DFT results

We ran HSE06 on the rhombohedral ordered SnS0.5Se0.5 (11-20) surface [R-3m, rhombohedral] (t_film = 4.1 Å) and found that its electron affinity is 3.4 eV.

When the rhombohedral ordered Hg0.5Cd0.5Se0.5Te0.5 (11-20) surface [R3m, rhombohedral] (t_film = 9.1 Å) is calculated with PBEsol, the electron affinity is 4.4 eV.

We ran LDA on the monoclinic BaSe2 (010) surface [C2/c, monoclinic] (t_film = 4.8 Å) and found that its electron affinity is 4.2 eV.

We ran LDA on the orthorhombic ordered NbAs0.5P0.5 (010) surface [Imm2, orthorhombic] (t_film = 3.4 Å) and found that its electron affinity is 5.1 eV.

We ran PBE+D3(BJ) on a 2D form of monoclinic HfZr2S6 [C2/m, monoclinic] (2-layer) and found that its electron affinity is 5.3 eV.

When the (110) surface of AlN [F-43m] (4.6 Å film) is calculated with PBEsol, the electron affinity is 3.6 eV. When AlN (wurtzite, P63mc) is measured, the electron affinity is 1.9 eV (298 K).

When the anticotunnite Na2S (001) surface (t_film = 8.3 Å) is calculated with PBEsol, the electron affinity is 1.9 eV.

When the (100) surface plane of argutite (GeO2) (t_film = 8.9 Å) is calculated with PBEsol, the electron affinity is 6.2 eV.

We ran r2SCAN on the monoclinic ordered In0.2Ga0.8P (010) surface [Cm, monoclinic] (t_film = 7.8 Å) and found that its electron affinity is 4.0 eV.

We ran PBEsol on the (010) surface of KHS [P21/m] (9.7 Å film) and found that its electron affinity is 1.8 eV.

We ran HSE06@PBE on a neutral Sb-on-Bi antisite (next to 4 Se and 2 Te) in a sheet of Bi2InSbTe3Se3 (20-atom cell) and found that its electron affinity is 4.6 eV.

When a (110) film of TlI (about 15 Å thick, with Rb for the outermost Tl) is calculated with PBEsol, the electron affinity is 3.0 eV.

When the trigonal SrSnMoO6 (11-20) surface [P312, trigonal] (t_film = 8.0 Å) is calculated with HSE06@PBE, the electron affinity is 5.0 eV.

When a sheet of In4Ga4SeS3Te4 is calculated with HSE06@PBE (remark: doubtful), the electron affinity is 3.6 eV.

We ran PBE+D3(BJ) on the hexagonal ordered Ge0.75Si0.25 (10-10) surface [P6_3mc, hexagonal] (film thickness: 10.2 Å, termination: H) and found that its electron affinity is 3.6 eV.

We ran r2SCAN on a sheet of Pb4Te3Se and found that its electron affinity is 3.4 eV.